| Compound | Space group | System | Method | Remark | Result |
|---|---|---|---|---|---|
| C2VW | Pmm2, #25 | biaxially strained by +3% in the (001) plane, cell otherwise fixed | optB88-vdW | - | electronic density of states near the Fermi level (within about 0.2 eV) 0.804 states/eV per atom; average Fermi velocity 2.805 10⁵ m/s; total energy per atom referenced to zero strain 42.90 meV atom⁻¹; mean in-plane normal stress in the tension-positive convention 21.51 GPa |
| Ge2IrPt | Pmn2_1, #31 | at p = 12 GPa | DFT (PBEsol) | - | volume per atom 14.9 Å^3/atom |
| OsPTi | P-62m, #189 | biaxially strained by -3% in the (10-10) plane, cell otherwise fixed | vdW-DF2 | doubtful: the average over energy may be far from the value at the Fermi level itself, and can even change the other way | electronic density of states near the Fermi level (within about 0.2 eV) 0.747 states/eV per atom |
| STaTe | F-43m, #216 | - | AM05 | - | volume per atom 23.9 Å^3/atom |